DFT results

| Crystal | Symmetry | Method | Result |
|---|---|---|---|
| trigonal La-Mg-Pt-Zn compound LaMgPt2Zn2 | P-3m1, No. 164 | r²SCAN | CIE L* 82; CIE 1976 a* coordinate -1; CIE 1976 b* coordinate 16; metric chroma C*_ab 16 |
| orthorhombic Sc-Zr-Ga compound ScZrGa2 | Amm2, No. 38 | r²SCAN | ΔH_f -0.69 eV per atom |